formula & case & theory & remark & result \\
\hline
a-In–Ga–Zn–O with cation ratio In:Ga:Zn = 2:1:2 & O atom (bonded to 1 In, 1 Ga and 1 Zn; 3.33 Å from the defect) at an O vacancy (charge 0; the missing O was bonded to 1 In and 3 Zn; nearest metals Zn at 1.5 Å, In at 1.9 Å, Zn at 2.3 Å, Zn at 2.5 Å and Zn at 3.7 Å) & LAK on r2SCAN geometries & such values missed their lab check; a learned potential made the glass & electric quadrupole coupling constant C_Q of the O-17 nucleus 4.98 MHz \\
amorphous indium-zinc oxide (2:1 In:Zn) & O atom (bonded to 2 In and 1 Zn; 2.83 Å from the defect) at interstitial H (charge -1; as a hydroxyl; nearest metals In at 2.6 Å, In at 2.8 Å, In at 2.8 Å, In at 2.8 Å and In at 3.2 Å) & DFT (r2SCAN) & such values missed their lab check; a learned potential made the glass; it may ionize in a larger cell; metals trap two of the electrons, and in HSE06 such forms are almost never as stable as charge +1; includes a lasting rearrangement of the glass & electric quadrupole coupling constant C_Q of the O-17 nucleus 4.84 MHz; η$_{Q}$ 0.55 \\
amorphous gallium-zinc oxide (2:1 Ga:Zn) & O atom (bonded to 3 Ga; 2.68 Å from the defect) at an O vacancy holding one H (charge +1; as H on metal; the missing O was bonded to 2 Ga and 1 Zn; nearest metals Zn at 1.7 Å, Ga at 1.8 Å, Ga at 3.1 Å, Ga at 3.3 Å and Ga at 3.3 Å) & LAK on r2SCAN geometries & such values missed their lab check; a learned potential made the glass & electric quadrupole coupling constant C_Q of the O-17 nucleus 5.83 MHz \\
amorphous indium-zinc oxide (1:5 In:Zn) & O atom (bonded to 2 In and 2 Zn; 2.47 Å from the defect) at an O vacancy holding two H (charge 0; as two H on metals; the missing O was bonded to 2 In and 2 Zn; nearest metals Zn at 1.9 Å, In at 2.2 Å, In at 2.5 Å, Zn at 2.7 Å and Zn at 3.6 Å) & HSE06 on r2SCAN geometries & such values missed their lab check; a learned potential made the glass & electric quadrupole coupling constant C_Q of the O-17 nucleus 2.62 MHz \\
a-In–Ga–Zn–O with cation ratio In:Ga:Zn = 1:1:4 & O atom (bonded to 1 In, 1 Ga and 1 Zn; 3.33 Å from the defect) at interstitial H (charge +1; as a hydroxyl; nearest metals Zn at 2.4 Å, Ga at 2.4 Å, Zn at 2.6 Å, In at 2.7 Å and Ga at 2.8 Å) & HSE06 on r2SCAN geometries & such values missed their lab check; a learned potential made the glass; includes a lasting rearrangement of the glass & electric quadrupole coupling constant C_Q of the O-17 nucleus 2.86 MHz \\
a-In–Ga–Zn–O with cation ratio In:Ga:Zn = 1:3:2 & O atom (bonded to 1 In, 2 Ga and 1 Zn; 2.70 Å from the defect) at an O vacancy (charge 0; the missing O was bonded to 1 In and 2 Ga; nearest metals Ga at 1.6 Å, Ga at 1.8 Å, In at 2.5 Å, Ga at 3.0 Å and Zn at 3.2 Å) & LAK on r2SCAN geometries & such values missed their lab check; a learned potential made the glass & electric quadrupole coupling constant C_Q of the O-17 nucleus -2.73 MHz \\
a-In–Ga–Zn–O with cation ratio In:Ga:Zn = 2:3:1 & O atom (bonded to 1 In and 2 Ga; 2.30 Å from the defect) at interstitial H (charge +1; as a hydroxyl; nearest metals Ga at 2.3 Å, Ga at 2.6 Å, In at 2.6 Å, In at 3.0 Å and Ga at 3.0 Å) & LAK on r2SCAN geometries & such values missed their lab check; a learned potential made the glass & electric quadrupole coupling constant C_Q of the O-17 nucleus 5.49 MHz \\
amorphous In-Ga oxide (In:Ga = 1:2) & O atom (bonded to 1 In and 2 Ga; 2.97 Å from the defect) at an O vacancy (charge 0; the missing O was bonded to 2 In and 1 Ga; nearest metals In at 1.6 Å, Ga at 1.8 Å, In at 2.7 Å, Ga at 3.0 Å and Ga at 3.3 Å) & LAK on r2SCAN geometries & such values missed their lab check; a learned potential made the glass & electric quadrupole coupling constant C_Q of the O-17 nucleus 5.41 MHz \\